Simulation summary

B3LYP-D4/C-PCM with no outer waters run on [BiCl(OH)(H2O)4]⁺(aq), pentagonal pyramidal, singlet finished: bond distance between Bi and Cl = 2.630 angstrom, Bi–O(hydroxo) bond length = 2.120 angstrom, min. Bi–water bond length = 2.513 angstrom, d_max(Bi–OH2) = 2.685 angstrom